First-principles data

the activated complex in the gas-phase protolytic reaction between TiI₄ and PH₃ that yields Ti(PH₂)I₃ and HI (singlet path) was studied in ωB97X-D3(BJ), where its H-I distance (forming bond) equals 1.73 Å and its H-I Mayer bond order (forming bond) equals 0.70.

Within ωB97X-D3(BJ), the homogeneous gas-phase silylation step HfI₄ + SiHCl₃ → Hf(SiCl₃)I₃ + HI is found to have a H-I distance (new bond in the second product) of 1.61 Å and a H-I Mayer bond order (new bond in the second product) of 0.99.